Calculations on Cu2AlBS4 (101) (I-4) with DFT (r2SCAN) (remark: from the mean of two faces 0.3 eV apart) yield an E_vac − E_CBM (semilocal DFT) of 3.43 eV and a semilocal ionization energy of 5.58 eV.

With r²SCAN+rVV10, we obtain for IrSbS (010) (Pca21) an E_vac − E_CBM (semilocal DFT) of 4.65 eV and a semilocal ionization energy of 5.90 eV.